HfTiO2S2 (space group P21, no. 4) was studied in G0W0 from r2SCAN (with r2SCAN's spin-orbit coupling added), where its theoretical minimum direct band gap (G0W0+SOC) equals 2.86 eV and its theoretical difference between the direct and fundamental band gaps (G0W0+SOC) equals 0.17 eV.
Within HSE06, AlCl3 (space group R-3c) is found to have a theoretical E_gap of 4.71 eV.
Within perturbation theory (r2SCAN), CuAsTe (space group C2/c, no. 15) (temperature: 600, bands: hse06, carriers: electrons, doping: 19) is found to have an ε∞ (AMSET input) of 30.0.
SrSe3 (space group P42/ncm, no. 138) was studied in r2SCAN+rVV10, where its mass density equals 5.12 g/cm³ and its atomization energy per atom equals 3.62 eV atom⁻¹.
Within r2SCAN, harmonic, Tm3O4F (space group C2/m, no. 12) is found to have a softest optical mode frequency at the Γ point (r2SCAN, negative for an unstable mode) of 46 cm^-1, an ω_max(Γ) (r2SCAN, no LO-TO splitting) of 646 cm^-1, a r2SCAN minimum phonon frequency ω_min over cell-doubling modes (< 0 if imaginary) of -16 cm^-1, a r2SCAN imaginary soft-mode frequency (most negative value, 0 if none) of -16 cm^-1 and a r²SCAN maximum phonon frequency ω_max of 648 cm^-1.
zinc-blende AlSb was studied in an independent-particle absorption spectrum (r2SCAN, shifted to G0W0's gap), where its theoretical offset of the absorption edge above Eg equals 0.50 eV, its Δn at 589 nm equals 0.000 and its n at 589 nm equals 3.55. Experiment gives it a refractive index of 3.5 (at the band gap energy).
TmWB4 (space group Pbam, no. 55) was studied in HSE06, where its formation enthalpy equals -0.66 eV atom⁻¹.
Be7SiN6 (space group Cm, no. 8) (temperature: 300) was studied in Boltzmann equation in PET-MAD, on a structure that the potential relaxed and DFT didn't, where its ratio of coherences' conductivity κC to total lattice thermal conductivity at 300 K (Boltzmann equation, machine-learned force field) equals 2.89 %, its relative weight of the four-phonon channel in the scattering of phonons that carry heat, from MLIP-based Boltzmann transport at 300 K equals 5.9 %, its phonon mean free path at 50% cumulative lattice thermal conductivity at 300 K (BTE, machine-learning potential) equals 43.6 nm, its BTE-calculated a-axis lattice thermal conductivity κL at T = 300 K using a machine learning potential (MLP) equals 21.69 W/m·K, its BTE-calculated LTC along the b axis at 300 K using a machine-learning force field (MLFF) equals 23.81 W/m·K and its lattice thermal conductivity along the c axis at 300 K (BTE, MLIP) equals 18.04 W/m·K.
Within r2SCANh, Ge5Si (space group C2221) is found to have a cell volume per atom of 20.3 A^3/atom.
Within r²SCAN, ThGeO4 (space group I41/amd) is found to have a net magnetic moment μ of 0.00 μB per atom.
The (10-10) surface of Zr5CoSb3 (space group P63/mcm) (no spin) was studied in PBEsol, where its work function Φ equals 4.20 eV.
LiBiTe2 (space group Fdd2, no. 43) was studied in r2SCAN+rVV10, where its cell volume per atom equals 29.9 A^3/atom.